DFT results

Formula	Case	Functional	Remark	Radius of the largest void, to the nearest nucleus (at 30% strain) [Å]	Largest lateral slip between neighbouring atoms (at 30% strain) [Å]
the Σ51 (551)[1-10] symmetric tilt grain boundary in fcc Cu	pulled along its normal at 0 K with the lateral lattice held, 48-site bicrystal 2.5 Å across at its narrowest with boundaries 12 Å apart, 450 eV cutoff, strain counted from the clean bicrystal's length	DFT (r2SCAN)	not fully relaxed	3.4	2.3